Computed values

Q: What does HSE06 hybrid DFT give for the point defect v_La^{0} in LaNi3Cu2 (space group P6/mmm) (supercell of 36 atoms)?
A: The density of states within about 0.4 eV of the Fermi level is 0.363 states/eV per atom.